1. In₂GaAlNP₃ [Cm]: GFN1-xTB (tight binding) (remark: doubtful: it includes the strain energy of another functional's geometry) mixing energy relative to Ga₃AlNP₃ and In₃AlNP₃ in the R3m structure -106.2 meV atom⁻¹